Simulation summary

DFT (r2SCAN) predicts that a (110) slab of YSc<sub>2</sub>Pd<sub>3</sub> (P4/mmm) (4.7 Å thick film) has a work function of 3.2 eV.
DFT (r2SCAN) gives a (100) slab of ZrTiGeSi<sub>3</sub> (C2) (8.7 Å thick film) a work function of 4.1 eV.
vdW-DF2 predicts that a (010) slab of NiCu<sub>2</sub>Sn<sub>4</sub> (C2/m) (4.1 Å thick film) has a work function of 4.4 eV.
DFT (r2SCAN) predicts that a (110) slab of Ti<sub>2</sub>Pt<sub>2</sub>GaSb (I-42d) (8.6 Å thick film) has a work function of 4.2 eV.
r2SCAN+rVV10 gives a (100) slab of CaZn<sub>2</sub>AlSi (I-4m2) (10.0 Å thick film) a work function of 3.9 eV.
DFT-PBEsol gives a (100) slab of MgRuGa (Amm2) (6.3 Å thick film) a work function of 4.4 eV.
DFT (r2SCAN) predicts that a sheet of AgSbGa2S5 (remark: doubtful) has a work function of 3.8 eV.
hybrid DFT (HSE06) predicts that a (101) slab of B11 TiAg (P4/nmm) (8.1 Å thick film) has a work function of 4.1 eV.
HISS predicts that the (100) surface of MoNi8 (I4/mmm) (7.4 Å film) (remark: doubtful) has a work function of 4.4 eV.
MS-PBEl predicts that a (110) slab of Fe<sub>3</sub>Pt<sub>2</sub>Pd (P4/mmm) (7.6 Å thick film) has a work function of 4.8 eV.
BEEF-vdW gives a (110) slab of Rh<sub>2</sub>Pt<sub>3</sub> (I4/mmm) (3.9 Å thick film) a work function of 5.8 eV.
WC predicts that the (110) surface of CoAgCu4 (P4mm) (7.3 Å film) has a work function of 4.3 eV.